First-principles data

Q: What does r2SCAN+D4 give for orthorhombic C₅H₁₀N₂Cl₂ (space group Pbcn)?
A: The E_form is -0.2 eV per atom.